LDA predicts that a (101)-oriented TiO2/HfO2 superlattice in the rutile structure (unstressed stack of alternating 1- and 1-cation-plane slabs, Pc space group, ideal rutile coordinate system) (remark: the same calculation in r2SCAN+rVV10 missed its lab check; the cell is polar, so this may be a frozen ferroelectric's response; undoped rutile TiO2 comes out much too soft) has a polar soft-mode frequency ω_SM along a of 196 cm^-1, a b-axis soft-mode frequency of 129 cm^-1, a frequency of the soft mode polarized along c of 226 cm^-1, a relative contribution of the soft mode to the lattice dielectric constant along a of 0.71, a proportion of the ionic dielectric response along b arising from the soft phonon of 0.25 and a fraction of the c-axis ionic permittivity due to the soft mode of 0.25.
r2SCAN+rVV10 gives Sr3Zr2O7 (Ruddlesden-Popper) ((001) film at +2% biaxial strain, space group Cmc21, the ideal Ruddlesden-Popper cell's axes a ≤ b) (remark: this method missed its lab check; the cell is polar, so this may be a frozen ferroelectric's response; r2SCAN+rVV10 missed a lab check of how strain shifts anatase's soft mode) a polar soft-mode frequency ω_SM along a of 95 cm^-1, a b-axis soft-mode frequency of 95 cm^-1, a frequency of the soft mode polarized along c of 150 cm^-1, a relative contribution of the soft mode to the lattice dielectric constant along a of 0.16, a proportion of the ionic dielectric response along b arising from the soft phonon of 0.16 and a fraction of the c-axis ionic permittivity due to the soft mode of 0.21.
PBEsol predicts that perovskite SrTiO3 with 2 Gd for Sr and 1 Sr vacancy in 4 formula units (lowest arrangement found, stress-free, space group Pm, pseudocubic axes a ≤ b ≤ c) (remark: the same calculation in r2SCAN+rVV10 missed its lab check; the cell is polar, so this may be a frozen ferroelectric's response; omits the quantum motion that keeps real SrTiO3 non-polar) has a polar soft-mode frequency ω_SM along a of 95 cm^-1, a b-axis soft-mode frequency of 177 cm^-1, a frequency of the soft mode polarized along c of 128 cm^-1, a relative contribution of the soft mode to the lattice dielectric constant along a of 0.11, a proportion of the ionic dielectric response along b arising from the soft phonon of 0.14 and a fraction of the c-axis ionic permittivity due to the soft mode of 0.41.
r2SCAN+rVV10 gives anatase-type TiO2 (pseudomorphic (112) layer, biaxial strain ε_∥ = +3%, C2/c, indexed on the ideal anatase cell with b ≥ a) (remark: this method missed its lab check; r2SCAN+rVV10 missed a lab check of how strain shifts anatase's soft mode) a polar soft-mode frequency ω_SM along a of 217 cm^-1, a b-axis soft-mode frequency of 217 cm^-1, a frequency of the soft mode polarized along c of 323 cm^-1, a relative contribution of the soft mode to the lattice dielectric constant along a of 0.50, a proportion of the ionic dielectric response along b arising from the soft phonon of 0.50 and a fraction of the c-axis ionic permittivity due to the soft mode of 0.90.
PBEsol predicts that SrZrO3 perovskite (biaxially strained (110) film, ε = 0%, space group P-1, pseudo-cubic frame with a ≤ b) (remark: the same calculation in r2SCAN+rVV10 missed its lab check; r2SCAN+rVV10 missed a lab check of how strain shifts anatase's soft mode) has a polar soft-mode frequency ω_SM along a of 111 cm^-1, a b-axis soft-mode frequency of 142 cm^-1, a frequency of the soft mode polarized along c of 142 cm^-1, a relative contribution of the soft mode to the lattice dielectric constant along a of 0.35, a proportion of the ionic dielectric response along b arising from the soft phonon of 0.16 and a fraction of the c-axis ionic permittivity due to the soft mode of 0.15.
PBEsol gives rutile TiO2 with 2 Ga for Ti and 1 O vacancy in 8 formula units (lowest arrangement found, (101) film clamped to the lattice of IrO2, space group P1, the ideal rutile cell's axes) (remark: the same calculation in r2SCAN+rVV10 missed its lab check; for one orientation of the dopants; r2SCAN+rVV10 missed a lab check of how strain shifts anatase's soft mode; undoped rutile TiO2 comes out much too soft) a polar soft-mode frequency ω_SM along a of 65 cm^-1, a b-axis soft-mode frequency of 65 cm^-1, a frequency of the soft mode polarized along c of 134 cm^-1, a relative contribution of the soft mode to the lattice dielectric constant along a of 0.28, a proportion of the ionic dielectric response along b arising from the soft phonon of 0.19 and a fraction of the c-axis ionic permittivity due to the soft mode of 0.22.
LDA predicts that rutile TiO2 ((110) film strained 25% of the way to the lattice of RuO2, space group Cmmm, the ideal rutile cell's axes a ≤ b) (remark: the same calculation in r2SCAN+rVV10 missed its lab check; functionals disagree on whether it's polar; r2SCAN+rVV10 missed a lab check of how strain shifts anatase's soft mode; undoped rutile TiO2 comes out much too soft) has a polar soft-mode frequency ω_SM along a of 112 cm^-1, a b-axis soft-mode frequency of 112 cm^-1, a frequency of the soft mode polarized along c of 75 cm^-1, a relative contribution of the soft mode to the lattice dielectric constant along a of 0.56, a proportion of the ionic dielectric response along b arising from the soft phonon of 0.56 and a fraction of the c-axis ionic permittivity due to the soft mode of 0.27.
LDA predicts that perovskite-phase SrTiO3 with Ba occupying 4 of the Sr sites in 8 formula units (one quasi-random cell, (001) film clamped to the lattice of SrVO3, space group P42mc, pseudocubic axes a ≤ b) (remark: the same calculation in r2SCAN+rVV10 missed its lab check; for one orientation of the dopants; the cell is polar, so this may be a frozen ferroelectric's response; r2SCAN+rVV10 missed a lab check of how strain shifts anatase's soft mode; omits the quantum motion that keeps real SrTiO3 non-polar) has a polar soft-mode frequency ω_SM along a of 182 cm^-1, a b-axis soft-mode frequency of 182 cm^-1, a frequency of the soft mode polarized along c of 68 cm^-1, a relative contribution of the soft mode to the lattice dielectric constant along a of 0.14, a proportion of the ionic dielectric response along b arising from the soft phonon of 0.14 and a fraction of the c-axis ionic permittivity due to the soft mode of 0.13.
r2SCAN+rVV10 gives perovskite BaSnO3 ((111) film at -2% biaxial strain, space group R-3m, pseudocubic axes a ≤ b ≤ c) (remark: this method missed its lab check; r2SCAN+rVV10 missed a lab check of how strain shifts anatase's soft mode) a polar soft-mode frequency ω_SM along a of 129 cm^-1, a b-axis soft-mode frequency of 129 cm^-1, a frequency of the soft mode polarized along c of 129 cm^-1, a relative contribution of the soft mode to the lattice dielectric constant along a of 0.14, a proportion of the ionic dielectric response along b arising from the soft phonon of 0.14 and a fraction of the c-axis ionic permittivity due to the soft mode of 0.14.
r2SCAN+rVV10 gives rutile TiO2 with 1 Ge for Ti in 8 formula units ((110) film at -2% biaxial strain, space group C2/m, the ideal rutile cell's axes a ≤ b) (remark: this method missed its lab check; for one orientation of the dopants; r2SCAN+rVV10 missed a lab check of how strain shifts anatase's soft mode; undoped rutile TiO2 comes out much too soft) a polar soft-mode frequency ω_SM along a of 76 cm^-1, a b-axis soft-mode frequency of 76 cm^-1, a frequency of the soft mode polarized along c of 237 cm^-1, a relative contribution of the soft mode to the lattice dielectric constant along a of 0.19, a proportion of the ionic dielectric response along b arising from the soft phonon of 0.19 and a fraction of the c-axis ionic permittivity due to the soft mode of 0.26.
LDA predicts that Ruddlesden-Popper Ba2TiO4 (stress-free, space group I4/mmm, the ideal Ruddlesden-Popper cell's axes a ≤ b) (remark: the same calculation in r2SCAN+rVV10 missed its lab check; functionals give different space groups) has a polar soft-mode frequency ω_SM along a of 71 cm^-1, a b-axis soft-mode frequency of 71 cm^-1, a frequency of the soft mode polarized along c of 193 cm^-1, a relative contribution of the soft mode to the lattice dielectric constant along a of 0.99, a proportion of the ionic dielectric response along b arising from the soft phonon of 0.99 and a fraction of the c-axis ionic permittivity due to the soft mode of 0.50.
PBEsol predicts that rutile TiO2 with 2 Ga for Ti and 1 O vacancy in 16 formula units (lowest arrangement found, stress-free, space group Cm, the ideal rutile cell's axes a ≤ b) (remark: the same calculation in r2SCAN+rVV10 missed its lab check; functionals disagree on how polar it is; the cell is polar, so this may be a frozen ferroelectric's response; undoped rutile TiO2 comes out much too soft) has a polar soft-mode frequency ω_SM along a of 58 cm^-1, a b-axis soft-mode frequency of 58 cm^-1, a frequency of the soft mode polarized along c of 58 cm^-1, a relative contribution of the soft mode to the lattice dielectric constant along a of 0.48, a proportion of the ionic dielectric response along b arising from the soft phonon of 0.48 and a fraction of the c-axis ionic permittivity due to the soft mode of 0.28.